Calculated properties

At the r²SCAN level, AlCuGa₂Sr [I-4m2, No. 119] shows an abs(CQ) for Cu of 3.60 MHz, a highest zero-field quadrupole resonance frequency of the Cu nuclei of 1.80 MHz, a principal component of the electric field gradient at the gallium site of -2.45 ×10²¹ V/m², an electric field gradient asymmetry η at the gallium nucleus of 0.15, an abs(CQ) for Ga of 10.1 MHz and a highest zero-field quadrupole resonance frequency of the Ga nuclei of 5.08 MHz.